a-SiO<sub>2</sub> with 4.1 OH/nm², etch step (*O)2SiF(OH) + HF(g) + HF(g) → (*O)SiF2(OH) + *OH + HF(g) (HF breaking the Si-O back bond, with a second HF as the proton's relay), at a site where one Si atom starts bonded to F at 1.59, O at 1.59, O at 1.61, O at 1.63 Å, 1.45 nm² cell / r²SCAN+rVV10 (remark: not checked against measurements; a better way to the gas may need less; one patch of a glass that a learned potential made; one site of one small amorphous model; the reference surface relaxed to a lower form; the surface is metastable, as it has a lower form) / energy of the desorbed gaseous product relative to its adsorbed state: 0.72 eV